Calculated properties

walstromite (BaCa2Si3O9), interstitial hydrogen (H_i) by HSE06 → (+1/-1) level relative to the valence band maximum 4.26 eV, (+1/-1) level's depth below the conduction band minimum 2.25 eV
C18H18Br2N2 (P21/c), O on N's site by HSE06 → (+1/0) level relative to the valence band maximum 1.59 eV, donor ionization energy (+1/0) 2.56 eV
AuInS (P21/c), gold-site vacancy (V_Au) by r2SCAN with HSE06 band edges → (+1/-1) level relative to the valence band maximum 0.57 eV, (+1/-1) level's depth below the conduction band minimum 0.81 eV
calcium selenogallate (I422), selenium-site vacancy (V_Se) by r2SCAN+rVV10 with HSE06 band edges (remark: further charges may be stable) → (+2/0) level relative to the valence band maximum 0.86 eV, (+2/0) level's depth below the conduction band minimum 1.76 eV, (0/-2) level relative to the valence band maximum 2.10 eV, (0/-2) level's depth below the conduction band minimum 0.53 eV
ordered CuInTe0.5S1.5 (C2), nitrogen on the sulfur site (N_S), site 2b at 0 0.2 0.5 by r2SCAN with HSE06 band edges → acceptor ionization energy (0/-1) 0.16 eV, (0/-1) level's depth below the conduction band minimum 0.88 eV
WO3 (P21/c), Sb on W's site by r2SCAN with HSE06 band edges → acceptor ionization energy (0/-1) 0.97 eV, (0/-1) level's depth below the conduction band minimum 2.12 eV
Cu2MgSiSe3S (Cm), phosphorus on the silicon site (P_Si) by r2SCAN with HSE06 band edges → (+1/0) level relative to the valence band maximum 1.24 eV, donor ionization energy (+1/0) 0.97 eV, acceptor ionization energy (0/-1) 1.54 eV, (0/-1) level's depth below the conduction band minimum 0.67 eV
La10Se19 (P42/n), chlorine on the selenium site (Cl_Se), site 2a at 0.25 0.25 0.25 by r2SCAN+rVV10 with HSE06 band edges → (+1/0) level relative to the valence band maximum 1.04 eV, donor ionization energy (+1/0) 0.01 eV